Computed values

1. orthorhombic HfO₂ (hafnium oxide) [No. 29], (Mg_Hf–V_O) defect complex, charge +1, spin 1/2, on the O site with 3 Hf at a mean 2.10 Å, about C1 symmetry, nucleus: O with 2 Hf at 2.14 to 2.24 Å and 1 Mg at 2.24 Å, with the most spin: DFT-HSE06 (remark: this charge is never the stable one; the electron may be partly the host's own) isotropic ¹⁷O hyperfine coupling a -47.7 MHz, axial ¹⁷O hyperfine coupling b (A∥ = a + 2b) -125 MHz, quadrupole coupling eQVzz/h of ¹⁷O -14.2 MHz, field-gradient asymmetry η 0.10, net spin on the atom (in its Voronoi cell) 0.834 electrons, net s spin on the atom (in its PAW sphere) 0.012 electrons
2. low quartz (silica), (Zr_Si–Liᵢ) defect complex, charge 0, spin 1/2, about C2 symmetry, nucleus: Li with 4 O at 1.82 to 2.00 Å and 1 Si at 2.59 Å, part of the defect, 2.91 Å from the atom with the most spin: r2SCAN on HSE06 geometries isotropic ⁷Li hyperfine coupling a 10.5 MHz, axial ⁷Li hyperfine coupling b (A∥ = a + 2b) 0.76 MHz, quadrupole coupling eQVzz/h of ⁷Li -0.16 MHz, net spin on the atom (in its Voronoi cell) 0.007 electrons
3. clean Ir(111), ordered monolayer of the sulfonic acid C4H10O3S (R-SO3H → RSO3* + ½ H2, R = butyl): r2SCAN+rVV10 on rev-vdW-DF2 geometries (remark: not checked against measurements; a thicker slab probably binds a little more strongly; a small difference, which magnifies errors) reaction energy per added molecule (on going from 3.93 to 4.49 per nm², negative if favourable) -1.6 eV, reaction energy per added molecule (on going from 4.49 to 5.24 per nm², negative if favourable) -1.4 eV
4. α-alumina [No. 167], (N_O–V_O) defect complex, spin state with total moment 1 μB for defect charge +2 and 0 μB for defect charge +1, metastable form of the defect at charge +1: DD-r2SCAN (remark: such values missed their lab check) vertical emission energy if radiative (electron capture at charge +2) 5.28 eV, vertical photoionization energy (electron release from charge +1) 8.61 eV, vertical emission energy if radiative (hole capture at charge +1) 1.54 eV, vertical photoionization energy (hole release from charge +2) 4.87 eV
5. hydroxylated monoclinic ZrO₂(-111) surface (4.5 bridging OH/nm²), C atom (bonded to 3 H and C) of intact adsorbed RuCpEt(CO)2, surface concentration Γ = 0.75 nm⁻²: HSE06 ΔSCF on r2SCAN+rVV10 geometries (remark: not checked against measurements) core-level C 1s binding-energy shift (relative to C bonded to 3 H and C in gaseous RuCpEt(CO)2) -0.28 eV